At the r2SCAN+rVV10 level, Y4Mg3Co2 (P2/m) shows a density of 4.20 g/cm³, an energy above competing phases of 23 meV/atom, a cohesive energy of 3.74 eV/atom and a states at Fermi level of 0.71 per eV per atom.